Simulation summary

| Crystal | Theory | Remark | Result |
|---|---|---|---|
| single Ag atom adsorbed at a close-packed step of Pt(100) | RPBE | the same calculation in r2SCAN+rVV10 missed its lab check on barriers | hopping barrier on the upper terrace 0.412 eV; hopping barrier along the step's foot 0.264 eV; barrier for descending the step by a hop, from its upper edge 0.447 eV; Ehrlich-Schwoebel barrier by a hop (descent saddle less terrace saddle) 0.039 eV |
| a single Sb adatom at a B step (with a triangular microfacet) of Zn(0001) | r²SCAN+rVV10 | this method missed its lab check on barriers | hopping barrier on the upper terrace 0.077 eV |
| single antimony adatom at an A-type step, with its square microfacet, on Rh(111) | RPBE | the same calculation in r2SCAN+rVV10 missed its lab check on barriers | hopping barrier on the upper terrace 0.207 eV; hopping barrier along the step's foot 0.511 eV; barrier for descending the step by a hop, from its upper edge 0.496 eV; Ehrlich-Schwoebel barrier by a hop (descent saddle less terrace saddle) 0.381 eV; barrier for descending the step by exchange, from its upper edge 0.577 eV; Ehrlich-Schwoebel barrier by exchange (descent saddle less terrace saddle) 0.462 eV |
| single Ti atom adsorbed at a close-packed step of Ag(100) | r²SCAN+rVV10 | this method missed its lab check on barriers; the adatom is metastable, as it's lower once it enters or rearranges the surface | hopping barrier on the upper terrace 0.532 eV; hopping barrier along the step's foot 0.311 eV; barrier for descending the step by a hop, from its upper edge 0.861 eV; Ehrlich-Schwoebel barrier by a hop (descent saddle less terrace saddle) 0.420 eV; barrier for descending the step by exchange, from its upper edge 0.325 eV; Ehrlich-Schwoebel barrier by exchange (descent saddle less terrace saddle) -0.116 eV |
| single Cu atom adsorbed at a close-packed step of Ni(100) | RPBE | the same calculation in r2SCAN+rVV10 missed its lab check on barriers | hopping barrier on the upper terrace 0.482 eV; hopping barrier along the step's foot 0.292 eV; barrier for descending the step by a hop, from its upper edge 0.670 eV; Ehrlich-Schwoebel barrier by a hop (descent saddle less terrace saddle) 0.183 eV; barrier for descending the step by exchange, from its upper edge 0.937 eV; Ehrlich-Schwoebel barrier by exchange (descent saddle less terrace saddle) 0.450 eV |